## LiSnN in C2/m
r2SCAN+rVV10 results
Sn 5s orbital occupancy per atom: 1.4
Sn 5s-band center vs. E_F (occupied states): -6.30 eV
Sn 5p orbital occupancy per atom: 1.7
Sn 5p-band center vs. E_F (occupied states): -3.24 eV
N 2p orbital occupancy per atom: 4.4
N 2p-band center vs. E_F (occupied states): -3.17 eV

## C₁₂H₁₄AgF₆N₆Sb in C2/c, monoclinic
r2SCAN+rVV10 results
F 2p orbital occupancy per atom: 5.6
centroid of the occupied F 2p PDOS (E_VBM = 0): -5.22 eV